Simulation summary

At the rev-vdW-DF2 level, an ordered monolayer of the sulfonic acid C8H18O3S (R-SO3H → RSO3* + H*, R = octyl, H* on a surface anion) on bare SnO2(110) in the rutile structure (surface density 4.66 molecules per nm², 2 in each cell) (remark: this kind of calculation missed its lab check; sensitive to the slab's thickness; such tilts were far too large; not every molecule is bonded to the surface) shows an average angle between the molecular tails and the surface normal of 34 degrees.
According to GGA-PBEsol, the band of the symmetric Si-N stretch of NH bonded to two Si (mixed with the motion of the slab's own bonds; one mode per cell) at the reacting site after the step N-H* + SiCl4 → N-SiCl3* + HCl on β-Si3N4(0001) with 6.0 NH2 and 6.0 NH per nm² (1.5 nm² cell) (remark: not checked against measurements; the product may have lower forms; less sure, as it couples to atoms that were held) has an IIR per cell (E ⊥ surface) of 14 km/mol.
At the r2SCAN meta-GGA level, a pair made of a S-for-C substitution and the F interstitial in 4H-SiC (lowest-energy configuration for each charge state) (remark: not checked against measurements) shows a lowest eigenvalue of the elastic dipole tensor in charge state 0 (positive for lattice expansion) of 24.9 eV, an intermediate principal elastic dipole component, charge 0 (sign convention: positive = expansive) of 25.3 eV and a maximum eigenvalue of the elastic dipole tensor Pij for q = 0 (positive = expansive) of 26.1 eV.
According to LAK on r²SCAN geometries, heavily cadmium-doped 4H-SiC (P6_3mc) with 1.56% carbon-site substitution (7.6×10²⁰ cm⁻³) (ordered array of neutral impurities on hexagonal (h) sites, 4 nearest-neighbor Si, pure host's r2SCAN lattice, local symmetry 3m, spin-orbit coupling neglected) (remark: not checked against measurements) has a calculated mean energy of the majority-spin Cd p level in the gap relative to the VBM of 1.68 eV, a calculated bottom of the majority-spin Cd p level in the gap above the valence band edge of 1.43 eV, a calculated top of the majority-spin Cd p level in the gap above the valence band edge of 1.91 eV, a filling fraction of the majority-spin Cd p impurity level within the gap of 100 % and a majority-spin Cd p gap-level weight on Cd of 30 %.
At the rev-vdW-DF2//r²SCAN+rVV10 level, F/W(100) with 15.0 F atoms nm⁻² adsorbed on the originally clean surface (periodic surface cell, 0.80 nm² in area) (remark: r2SCAN+rVV10 missed its lab check on level shifts; r2SCAN+rVV10's magnetism here may be an artefact) shows a work function of 6.49 eV and a change in work function from the unmodified surface of 1.91 eV.
At the RPBE ΔSCF on r²SCAN+rVV10 geometries level, a Ta atom (in a molecule with no bond to the surface; bonded to 5 N) of intact adsorbed Ta(NMe2)5 on bare NiAl(110) (coverage 1.08 per nm²) (remark: not checked against measurements; a charge-transfer final state, so the main line may lie higher; less sure for a transition metal in a compound) shows a core-level Ta 4f7/2 binding-energy shift (relative to Ta bonded to 5 N in gaseous Ta(NMe2)5, after adding the adsorbate-free surface's work function) of -0.38 eV.
At the r²SCAN molecular dynamics level, the recoil ejection of Cl from the surface of germanium (100) (clean p(2×2) asymmetric-dimer starting surface, HCl uptake 0.8 nm⁻²) (4.011 eV primary knock-on atom Cl in the topmost position, 1 Cl–Ge bond to the slab, directed along the normal toward vacuum, 1.28 nm² cell, 0 K, one simulation) shows a peak retarding force on the recoiling chlorine atom of 2.10 eV/Å, an upward displacement of the Cl atom at maximum force of 0.58 angstrom, a polar ejection angle θ as the Cl clears the surface of 16 degrees, a parallel kinetic energy E∥ of Cl on clearing the surface of 0.05 eV, a kinetic energy of the substrate when Cl clears the surface of 0.12 eV and a maximum substrate atom displacement at the moment of Cl escape of 0.37 angstrom.
According to r²SCAN+rVV10, V/N co-substituted tetragonal ZrO2 of space group P42/nmc, with V on 3.12% of cation sites and N on 1.56% of anion sites (zero stress, one Zr31VO63N special quasirandom structure (SQS)) has a density (ρ) of 6.037 g/cm^3 and an effective polar optical phonon frequency of 219 cm-1.
At the r²SCAN+rVV10//rev-vdW-DF2 level, cyclo[CH2CH2CH2CH2CH2CH2CH2CH2] adsorbed on Al/Cu-terminated η2-CuAl(001) (axes b < c < a) (remark: the same calculation in rev-vdW-DF2 missed its lab check) shows an adsorption energy, with more negative values meaning stronger binding of -0.61 eV and a formation energy referenced to gas-phase CH4 and H2 of 5.58 eV.
At the r2SCAN meta-GGA level, cubic ZnS (F-43m) with Cl on 3.12% of the S sites (8.0×10²⁰ cm⁻³) (periodic array of neutral dopants, at the undoped r2SCAN lattice) (remark: the same calculation in HSE06 missed its lab check) shows a change in the electron optical mass on including SOC (rigid bands of the undoped host filled with as many electrons) of 0.0 %.
At the r2SCAN meta-GGA level, Cu on Ti's site in rutile TiO2 (P42/mnm) (remark: the spin is unsure; this charge state isn't settled) shows a Cu site-projected magnetic moment inside the PAW augmentation sphere, defect charge -1 of 0.97 Bohr magnetons and a Cu site-projected magnetic moment inside the PAW augmentation sphere, defect charge -2 of 0.67 Bohr magnetons.
At the r2SCAN meta-GGA level, an additional Ar atom in a-Ru50Ta50 (in one cell, at the most stable site, with nearby atoms Ta 2.47, Ta 2.49, Ru 2.60, Ta 2.70, Ta 3.08 Å away) (remark: a learned potential made the glass) shows a q_Bader(Ar) of -0.28 e, an approximate partial volume of Ar of 23.6 Å^3 and a largest displacement of any host atom (here Ta) of 1.11 angstrom.
At the r2SCAN meta-GGA level, a pair made of a La-for-Al substitution and an O interstitial in α-Al2O3 (lowest-energy configuration for each charge state) (remark: not checked against measurements) shows a trace of the relaxation volume tensor for q = -2, EF at the VBM of 29.3 Å^3, a defect relaxation volume in charge state -2 at EF = E_CBM of 13.4 Å^3, a dE_f/dε_∥ ((001) biaxial strain, tension positive, charge state -2, EF = E_VBM) of -1104 meV/%, a rate of change of the formation energy with uniaxial-stress tensile strain along [100], q = -2, Fermi energy at the valence band edge, lowest value over orientations of -417 meV/% and a max. dE_f/dε over orientations (uniaxial stress ∥ [100], tensile ε > 0, q = -2, EF = E_VBM) of -367 meV/%.
According to r2SCAN meta-GGA, polar orthorhombic (Pca21) HfO2 with Sc on 6.25% of the cation sites and compensating vacancies on 1.56% of the O sites ((111) film at +2% biaxial strain, one quasi-random Hf30Sc2O63 cell, uniform polarization reversal with the polar and spacer layers swapping roles) (remark: the same calculation in r2SCAN+rVV10 missed its lab check; another path to the same state is lower; real films switch at far lower fields) has an intrinsic coercive field from the maximum slope of the switching path, forward of 11.8 MV/cm and an Ec,int from the path's maximum slope, backward direction of 12.1 MV/cm.
According to harmonic transition-state theory on optB88-vdW//rev-vdW-DF2, the reaction Mo(N(CH3)2)2* + H* → Mo(N(CH3)2)* + HN(CH3)2* on Mo/Si-terminated tetragonal MoSi2(110) (remark: the same calculation in rev-vdW-DF2 missed its lab check on barriers; the saddle is only one stage's, and another may be higher; DFT didn't follow the whole path) has a common logarithm of the rate constant of the forward reaction in s⁻¹ per site, at 200 °C and unit coverages of -2.2, a common logarithm of the rate constant of the forward reaction in s⁻¹ per site, at 300 °C and unit coverages of 0.5, a common logarithm of the rate constant of the forward reaction in s⁻¹ per site, at 400 °C and unit coverages of 2.4 and a log10 kb (s⁻¹ per site, unit coverages) at 300 °C of 6.9.
According to ωB97X-D3(BJ), the reactant complex of the gas-phase ligand exchange Co(acac)2 + BCl3 → Co(acac)Cl + BCl2OC(CH3)(CHC(CH3)(O)) (quartet; acac: acetylacetonate) has a d(B–O) for the bond formed by the reaction of 2.59 angstrom and a Mayer bond order of the B–O bond formed in the reaction of 0.07.